With DFT-r2SCAN, we obtain for IrNb5 in Cmmm an interband ε2 (3 eV) of 17 and an interband ε2 (5 eV) of 17. Calculations on Sc4PdCu2In in R-3m with DFT-r2SCAN yield an interband ε2 (0.5 eV) of 59, an interband ε2 (0.75 eV) of 30, an interband ε2 (1 eV) of 18, an interband ε2 (1.25 eV) of 13, an interband ε2 (1.5 eV) of 11 and an interband ε2 (2 eV) of 10. Calculations on LaPd3Au9 in C2/m with DFT-r2SCAN yield an interband ε2 (3 eV) of 12 and an interband ε2 (5 eV) of 5.6. With DFT-r2SCAN, we obtain for Mg4Ir7P6 in Im-3m an interband ε2 (3 eV) of 12 and an interband ε2 (5 eV) of 8.3. Calculations on Pd3MgLa2As4 in P-4m2 with DFT-r2SCAN yield an interband ε2 (0.5 eV) of 36, an interband ε2 (0.75 eV) of 18, an interband ε2 (1 eV) of 15, an interband ε2 (1.25 eV) of 14, an interband ε2 (1.5 eV) of 13 and an interband ε2 (2 eV) of 15. With DFT-r2SCAN, we obtain for Co2YSiB in I4mm an interband ε2 (0.5 eV) of 31, an interband ε2 (0.75 eV) of 22, an interband ε2 (1 eV) of 22, an interband ε2 (1.25 eV) of 22, an interband ε2 (1.5 eV) of 18 and an interband ε2 (2 eV) of 17. Calculations on Sr2NiRhGe2 in Ibam with r2SCAN+rVV10 yield an interband ε2 (0.5 eV) of 31, an interband ε2 (0.75 eV) of 30, an interband ε2 (1 eV) of 29, an interband ε2 (1.25 eV) of 21, an interband ε2 (1.5 eV) of 17 and an interband ε2 (2 eV) of 11. Calculations on Ca2AgSn in Fm-3m with DFT-r2SCAN yield an interband ε2 (3 eV) of 10 and an interband ε2 (5 eV) of 4.5.